First-principles data

Within DFT-r2SCAN, CaSi2B2O8 in #2 is found to have a shear elastic modulus of 126 GPa and a Young's modulus of 302 GPa. As measured, CaSi2B2O8 (danburite, Pnma) has a shear modulus of 64.2 GPa (single crystal, 298 K, isotropic average). TmTe2 in #129 was studied in DFT-PBEsol, where its shear elastic modulus equals 26.8 GPa and its Young's modulus equals 71 GPa. V3Mg4O7 in #148 was studied in r2SCAN+U, where its shear elastic modulus equals 122 GPa and its Young's modulus equals 297 GPa. TiCrMg2N4 in #12 was studied in DFT-r2SCAN, where its shear elastic modulus equals 159 GPa and its Young's modulus equals 381 GPa.